Calculated properties

O4-LCO, element: Li
functional: r²SCAN
field gradient Vzz at Li: -0.315 10²¹ V/m²
asymmetry η of the gradient at Li: 0.00
quadrupole coupling of ⁷Li: 0.304 MHz
quadrupole resonance frequency of ⁷Li: 0.152 MHz

lithium nitride [P6/mmm, #191], element: Li
functional: DFT-LDA
field gradient Vzz at Li: -0.705 10²¹ V/m²
asymmetry η of the gradient at Li: 0.00
quadrupole coupling of ⁷Li: 0.682 MHz
quadrupole resonance frequency of ⁷Li: 0.341 MHz